Simulation summary

Formula & System & Functional & Remark & log10(rate/s⁻¹) per free site, from the gas at 1 Torr and 25 °C & log10(rate/s⁻¹) per free site, from the gas at 1 Torr and 250 °C & log10(rate/s⁻¹) per free site, from the gas at 1 Torr and 600 °C \\
\hline
bare α-quartz SiO2(0001), closed by siloxane bridges & etch step (*O)2SiF2 + H2O(g) → (*O)SiF2(OH) + *OH (H2O breaking the Si-O back bond; once the site has reacted with 2 HF), 1.44 nm² cell & transition-state theory on RPBE//r2SCAN+rVV10 & r2SCAN+rVV10 missed its lab check on barriers & -20.2 & -11.0 & -5.9 \\